Computed values

| formula | symmetry | system | theory | CBM effective mass [m_e] |
|---|---|---|---|---|
| Ag2Cs2Se4Ti | P4_2/mcm | in the unit cell of Cs2Ag2TiS4 | LDA | 0.81 |
| As2BiO10Sb | P-1 | - | LAK | 0.63 |